HfZrTiNi₂Pd₂As₄ (No. 6)
functional: DFT-r2SCAN
nearest-neighbour Ni–As distance: 2.37 Å
nearest-neighbour Ti–As distance: 2.49 Å
nearest-neighbour Pd–As distance: 2.50 Å
nearest-neighbour Hf–As distance: 2.72 Å
nearest-neighbour Zr–As distance: 2.74 Å

NaSrTbCl6 (P-31c)
functional: r2SCAN+rVV10
nearest-neighbour Tb–Cl distance: 2.65 Å
nearest-neighbour Na–Cl distance: 2.75 Å
nearest-neighbour Sr–Cl distance: 2.90 Å

C₁₆H₃₂CuN₁₄O₆ (No. 2)
functional: r2SCAN+rVV10
nearest-neighbour O–H distance: 0.98 Å
nearest-neighbour N–H distance: 1.02 Å
nearest-neighbour C–H distance: 1.08 Å
nearest-neighbour C–O distance: 1.23 Å
nearest-neighbour N–N distance: 1.31 Å
nearest-neighbour C–N distance: 1.33 Å

Ag₄IBr₃ (No. 31)
functional: r2SCAN+rVV10
nearest-neighbour Ag–Br distance: 2.67 Å
nearest-neighbour Ag–I distance: 2.78 Å